Compound & Space group & Theory & Result \\
\hline
intermetallic Ni$_3$RuPt$_{12}$ & P4/mmm & DFT-r2SCAN & states at the Fermi level per eV per atom of its element (Ni 3d) 1.77; states at the Fermi level per eV per atom of its element (Ru 4d) 1.16; states at the Fermi level per eV per atom of its element (Pt 5d) 0.96 \\
monoclinic CuTaTe2 & P21/m & DFT-r2SCAN & electrons per atom (filled shells, Cu 3d) 9.8; band centre from the Fermi level (filled shells, Cu 3d) -3.17 eV; electrons per atom (filled shells, Ta 5d) 4.1; band centre from the Fermi level (filled shells, Ta 5d) -2.45 eV; electrons per atom (filled shells, Te 5s) 1.8; band centre from the Fermi level (filled shells, Te 5s) -12.08 eV \\
LiMgPdSb & F-43m & DFT-r2SCAN & states at the Fermi level per eV per atom of its element (Pd 4d) 0.091; states at the Fermi level per eV per atom of its element (Sb 5s) 0.034; states at the Fermi level per eV per atom of its element (Sb 5p) 0.094 \\
intermetallic ScHf$_3$Fe$_4$ & R$\bar{3}$m & DFT-r2SCAN & interband ε2 (3 eV) 23; interband ε2 (5 eV) 11 \\